First-principles data

SrBaNaO6At (F-43m) by DFT (PBEsol) → enthalpy of formation -1.8 eV atom⁻¹
Sr2HfPtO6 (C2/m), neutral O interstitial, 30-atom cell by DFT (PBEsol) → computed widest gap in the density of states around EF 1.832 eV, computed electronic gap between occupied and empty levels 1.832 eV
Al3CuRu (I4mm) by DFT (PBEsol) → volume 14 Å³/atom
Sn5Ge4Si (Cm) by r2SCAN+D3(BJ)-ATM → near-Fermi-level density of states (DOS, window half-width ≈ 0.4 eV) 0.037 states/eV per atom